DFT-r2SCAN gives the hexagonal Be₂Mn(101̄3) surface in P6₃/mmc, No. 194 an E_surf of 2.7 J m-2.
DFT-r2SCAN predicts that tetragonal Mo₃Ta₅ in P4/mmm, No. 123 has a volumetric mass density of 14.59 g/cm3, an E_hull (compound itself excluded from the hull) of -1 meV per atom, a cohesive energy of 7.25 eV atom⁻¹ and a N(E_F) of 0.88 per eV per atom.